r²SCAN+rVV10 gives tetragonal BePr₂Sb₄ (space group P4̄m2) an abs(ΔV)/number of Li atoms inserted of 12.0 Å3.